Calculated properties

formula & symmetry & system & functional & result \\
\hline
Ga4P3Sb & I-42m, tetragonal & (100) surface, 11.2 Å slab & PBEsol & surface energy σ 1.16 J/m^2 \\
GaIn3SbP2As & Cm, monoclinic & - & PBEsol & cell volume per atom 26.8 Å³ per atom \\
iron cobalt boride FeCo3B4 & Pm, monoclinic & Mn_Co center (site 1 of 3), 1 out of 12 & r2SCAN & substitution energy E_sub -0.01 eV \\
BaRh2Sn & P63/mmc & (10-10) surface, 3.9 Å film & r²SCAN+SOC & workfunction 2.72 eV \\